DFT results

- L12 ZrRh3: r²SCAN calculated density 10.95 g/cm^3, energy above the convex hull of competing phases -113 meV per atom, cohesive energy 6.24 eV/atom, density of states at the Fermi energy 0.81 per eV per atom
- Ta(SeO3)F3 (space group R-3): vdW-DF-cx calculated density 4.86 g/cm^3, energy above the convex hull of competing phases 51 meV per atom
- MnHf29N40 (space group C2/m): r²SCAN calculated density 10.57 g/cm^3, energy above the convex hull of competing phases 23 meV per atom, cohesive energy 7.22 eV/atom
- In2SeS2 (space group R-3m): r²SCAN calculated density 5.08 g/cm^3, energy above the convex hull of competing phases 45 meV per atom, cohesive energy 3.34 eV/atom
- MnPt4 (space group R-3m): r²SCAN calculated density 18.45 g/cm^3, energy above the convex hull of competing phases 10 meV per atom, cohesive energy 5.60 eV/atom, density of states at the Fermi energy 0.85 per eV per atom
- Ca2Pb2MgSnTe6 (space group C2/m): r2SCAN+rVV10 calculated density 6.05 g/cm^3, energy above the convex hull of competing phases 47 meV per atom, cohesive energy 3.54 eV/atom
- Pt2Te3 (space group R-3m): r2SCAN+D4 calculated density 10.64 g/cm^3, energy above the convex hull of competing phases -2 meV per atom, density of states at the Fermi energy 0.26 per eV per atom
- Ba6Cd2As2S5 (space group R-3m): r2SCAN+rVV10 calculated density 4.88 g/cm^3, energy above the convex hull of competing phases 1 meV per atom, cohesive energy 4.40 eV/atom
- LiCaMg4Cr4Si5O20(AsO4) (space group C2): r2SCAN+U calculated density 3.90 g/cm^3
- CrVO3 (space group Ibca): r2SCAN+U calculated density 4.91 g/cm^3, energy above the convex hull of competing phases 24 meV per atom
- AlPH4Cl4 (space group Pnma): r2SCAN+rVV10 calculated density 1.80 g/cm^3, cohesive energy 3.16 eV/atom
- PdAl2 (space group Fm-3m): r²SCAN calculated density 5.18 g/cm^3, energy above the convex hull of competing phases 39 meV per atom, cohesive energy 4.39 eV/atom, density of states at the Fermi energy 0.37 per eV per atom